* 4H-SiC [P63mc], Co on Si's site, 4H polytype, charge -2, spin 3/2, on the hexagonal site of Si, about C3v symmetry, nucleus: C with 4 Si at 1.87 to 1.90 Å, 4.77 Å from the atom with the most spin, mean of 9 alike: HSE06 ¹³C hyperfine A-tensor eigenvalue closest to zero 1.91 MHz, principal ¹³C hyperfine coupling constant of intermediate magnitude 1.93 MHz, largest-magnitude principal component of the carbon-13 HFC tensor 3.18 MHz, core-polarization contribution to the ¹³C isotropic hyperfine coupling constant -0.24 MHz